r2SCAN molecular dynamics gives one impact of a neutral 25 eV Ar atom on pristine (-111) facet of m-ZrO2 (incidence along the normal, b = 1.71 Å to O at the top and b = 0.10 Å to Zr at depth 0.9 Å below the top, aimed 0.1 Å from the highest Zr atom, slab at 0 K) (remark: one trajectory, not a mean) a largest depth attained by Ar along the inward normal from the uppermost host atom (negative above it) of -0.58 Å, a closest-approach distance r_min of the projectile to any oxygen atom of 2.03 Å, a closest-approach distance r_min of the projectile to any zirconium atom of 1.60 Å, a max. recoil KE of any O slab atom of 3.19 eV and a max. recoil KE of any Zr slab atom of 14.68 eV. r2SCAN molecular dynamics predicts that one impact of a neutral 25 eV Ar atom on bare α-quartz SiO2(0001), closed by siloxane bridges (incident along the normal, on a line that passes 1.66 Å from O at the top and 1.59 Å from O 0.2 Å below the top, slab at 0 K) (remark: one trajectory, not a mean) has a largest depth attained by Ar along the inward normal from the uppermost host atom (negative above it) of 4.35 Å, a closest-approach distance r_min of the projectile to any oxygen atom of 1.90 Å, a closest-approach distance r_min of the projectile to any silicon atom of 2.28 Å, a max. recoil KE of any Si slab atom of 1.11 eV and a max. recoil KE of any O slab atom of 3.05 eV.